First-principles data

Compound; System; Theory; Remark; Thermochemical threshold Eth(0 K) [eV]
H2O⁺ + BF2 + 2e⁻ fragmentation channel of gas-phase BF2(OH2) under electron impact; -; ωB97M-V//ωB97X-D3(BJ); not checked against measurements; 12.70
the gas-phase dissociative ionization e⁻ + SnH3(CF3) → SnH3 + CF3⁺ + 2 e⁻; -; ωB97M-V//ωB97X-D3(BJ); not checked against measurements; 11.81
gas-phase dissociative electron attachment e⁻ + NHtBu → NtBu⁻ + H; parent molecule: tert-butylaminyl radical; B2GP-PLYP-D3(BJ)//ωB97X-D3(BJ); not checked against measurements; 3.33
gas-phase dissociative electron attachment e⁻ + GaMe(OH2) → Ga(OH2)⁻ (as loosely held pieces) + CH3; -; B2GP-PLYP-D3(BJ)//ωB97X-D3(BJ); not checked against measurements; 2.27
gas-phase dissociative electron attachment e⁻ + BMe2(OH2) → BMe2⁻ + H2O; -; B2GP-PLYP-D3(BJ)//ωB97X-D3(BJ); not checked against measurements; 0.19
loss of Cl⁻ from CuClBr on gas-phase electron attachment to leave neutral CuBr; -; r2SCAN-D4//ωB97X-D3(BJ); "not checked against measurements; the double hybrid and the other functionals disagree"; -0.35
gas-phase reaction e + InOI → InI + O⁺ + 2e; -; ωB97M-V//ωB97X-D3(BJ); not checked against measurements; 16.01
gas-phase dissociative ionization e⁻ + BMe3(PH3) → BMe3⁺ + PH3 + 2 e⁻; -; r2SCAN-D4//ωB97X-D3(BJ); not checked against measurements; 9.55
gas-phase ion-pair formation e⁻ + AlCl2(OEt) → AlCl2⁻ + OEt⁺ (rearranged) + e⁻; -; CCSD(T)//ωB97X-D3(BJ); not checked against measurements; 8.90
the gas-phase dissociative ionization e⁻ + SnCl2(py) → SnCl2⁺ + pyridine + 2 e⁻; py: pyridine; r2SCAN-D4//ωB97X-D3(BJ); not checked against measurements; 10.86
the gas-phase ion-pair formation e⁻ + V(O)Me → VMe⁺ + O⁻ + e⁻; -; B2GP-PLYP-D3(BJ)//ωB97X-D3(BJ); "not checked against measurements; a structure keeps a stray imaginary mode"; 11.88
polar dissociation of an isolated SiH2FBr molecule to SiH2F⁺ and Br⁻ by electron impact; -; CCSD(T)//ωB97X-D3(BJ); not checked against measurements; 8.90
e + HfF3(NH2) → NH2 + HfF3+ + 2e (dissociative ionization, gas phase); -; PBE0-D3(BJ)//ωB97X-D3(BJ); not checked against measurements; 12.56
gas-phase dissociative electron attachment e⁻ + Zn(dmae)2 → Zn(dmae) + dmae⁻; dmae: 2-dimethylaminoethoxo; PBE0-D3(BJ)//ωB97X-D3(BJ); not checked against measurements; 2.41
electron-attachment-induced fragmentation of vapor-phase AsOI into AsI⁻ and neutral O; -; B2GP-PLYP-D3(BJ)//ωB97X-D3(BJ); not checked against measurements; 3.58
electron-attachment-induced fragmentation of vapor-phase GaFCl2 into GaCl2⁻ and neutral F; -; ωB97M-V//ωB97X-D3(BJ); not checked against measurements; 2.03
gas-phase ion-pair formation e⁻ + WCl5(OMe2) → WCl5⁻ + Me2O⁺ + e⁻; -; B2GP-PLYP-D3(BJ)//ωB97X-D3(BJ); not checked against measurements; 7.45
gas-phase dissociative attachment (e + Mn(OAc)2 → OAc⁻ + Mn(OAc)); -; B2GP-PLYP-D3(BJ)//ωB97X-D3(BJ); not checked against measurements; 1.67
polar dissociation of an isolated AlFBr2 molecule to AlBr2⁺ and F⁻ by electron impact; -; ωB97M-V//ωB97X-D3(BJ); not checked against measurements; 10.69
gas-phase dissociative electron attachment e⁻ + AsHEt → AsH + C2H5⁻; -; B2GP-PLYP-D3(BJ)//ωB97X-D3(BJ); not checked against measurements; 2.68
the gas-phase dissociative ionization e⁻ + TaCl4(NSi2H6) → TaCl3(NSi2H6)⁺ + Cl + 2 e⁻; -; r2SCAN-D4//ωB97X-D3(BJ); not checked against measurements; 10.30
gas-phase dissociative ionization e⁻ + MoMeF5 → MoMeF4 + F⁺ + 2 e⁻; -; r2SCAN-D4//ωB97X-D3(BJ); not checked against measurements; 21.16
the gas-phase dissociative ionization e⁻ + GaClI → GaI⁺ + Cl + 2 e⁻; -; PBE0-D3(BJ)//ωB97X-D3(BJ); not checked against measurements; 11.30
gas-phase dissociative ionization e⁻ + Si(iPr)4 → Si(iPr)3 + iPr⁺ + 2 e⁻; -; B2GP-PLYP-D3(BJ)//ωB97X-D3(BJ); not checked against measurements; 10.75
electron-attachment-induced fragmentation of vapor-phase C2F5Br into CF3CFBr⁻ and neutral F; parent molecule: bromopentafluoroethane; ωB97M-V//ωB97X-D3(BJ); not checked against measurements; 2.76
the gas-phase dissociative ionization e⁻ + InCl2(OSiMe3) → InCl2 + OSiMe3⁺ (rearranged) + 2 e⁻; -; r2SCAN-D4//ωB97X-D3(BJ); not checked against measurements; 9.60
gas-phase dissociative ionization e⁻ + Ge(OH)(hfac) → Ge(hfac) + OH⁺ + 2 e⁻; hfac: hexafluoroacetylacetonato; ωB97M-V//ωB97X-D3(BJ); not checked against measurements; 16.78
loss of Br⁻ from RuClBr3 on gas-phase electron attachment to leave neutral RuClBr2; -; B2GP-PLYP-D3(BJ)//ωB97X-D3(BJ); not checked against measurements; -0.89
electron-attachment-induced fragmentation of vapor-phase CF3SF5 into SF4CF3⁻ and neutral F; parent molecule: trifluoromethylsulfur pentafluoride; B2GP-PLYP-D3(BJ)//ωB97X-D3(BJ); not checked against measurements; -0.01
polar dissociation of an isolated GaHI2 molecule to GaHI⁺ and I⁻ by electron impact; -; CCSD(T)//ωB97X-D3(BJ); not checked against measurements; 7.23
gas-phase dissociative electron attachment e⁻ + VMe3 → VMe2 + CH3⁻; -; B2GP-PLYP-D3(BJ)//ωB97X-D3(BJ); not checked against measurements; 2.27
reaction SbClBr2(g) + e⁻ → SbClBr⁺(g) + Br(g) + 2e⁻; -; ωB97M-V//ωB97X-D3(BJ); not checked against measurements; 10.90